r2SCAN+U gives Sr4MnF10 (I4/m, No. 87) a d_NN(Mn–F) of 2.33 angstrom and a d_NN(Sr–F) of 2.47 angstrom.
r²SCAN predicts that Ac2BiIrO8 (P-1, No. 2) has a d_NN(Ir–O) of 1.92 angstrom, a d_NN(Bi–O) of 2.07 angstrom and a d_NN(Ac–O) of 2.42 angstrom.
r²SCAN predicts that Mg2CrN3 (Cmc2_1, No. 36) has a d_NN(Cr–N) of 1.74 angstrom and a d_NN(Mg–N) of 2.07 angstrom.
r²SCAN gives Ruddlesden-Popper Ba2PbO4 a d_NN(Pb–O) of 2.16 angstrom and a d_NN(Ba–O) of 2.56 angstrom.